First-principles data

| formula | symmetry | functional | result |
|---|---|---|---|
| ZnGa2Se2S2 | C2, no. 5 | GGA-PBEsol | direction-averaged hole mass mh (harmonic mean) 0.335 m_e; isotropic shear modulus μ (Hill approximation) 28.13 GPa; Young's modulus (Voigt–Reuss–Hill average) 70.51 GPa; Γ-point frequency of the computational cell's topmost phonon branch 336.5 cm^-1; mixing energy relative to ZnGa2Se4 and ZnGa2S4 in the I-42m structure 3.570 meV atom⁻¹; Poisson's ratio (Voigt–Reuss–Hill average) 0.253 |
| CdLa2PbO6 | R3, no. 146 | LAK | CBM effective mass 0.61 m_e |